Computed values

[a collision-limit estimate on PBE0-D3(BJ) with Lindemann falloff] the gas-phase reaction WO2Br → WOBr + O (remark: not checked against measurements): log10(k_max / s⁻¹) at 300 °C in 100 Pa N2, with k_max an upper bound on the rate constant = -45.8
[a collision-limit estimate on ωB97M(2)//PBE0-D3(BJ) with Lindemann falloff] gas-phase reaction Al(CH3CH(CH3)O)(C2H5)2 → Al(C2H5)2 + CH3CH(CH3)O (remark: not checked against measurements): log10(k_max / s⁻¹) at 300 °C in 100 Pa N2, with k_max an upper bound on the rate constant = -25.4
[a collision-limit estimate on PBE0-D3(BJ) with Lindemann falloff] the gas-phase reaction CH3C(CH2)CCH → CH2C(CH2)CCH + H (remark: not checked against measurements): log10(k_max / s⁻¹) at 300 °C in 100 Pa N2, with k_max an upper bound on the rate constant = -16.2
[a collision-limit estimate on ωB97M(2)//PBE0-D3(BJ) with Lindemann falloff] gas-phase reaction Al(CH3CH(CH3)O)(N(CH3)2)2 → Al(CH3CH(CH3)O)(N(CH3)2) + N(CH3)2 (remark: not checked against measurements): log10(k_max / s⁻¹) at 300 °C in 100 Pa N2, with k_max an upper bound on the rate constant = -14.8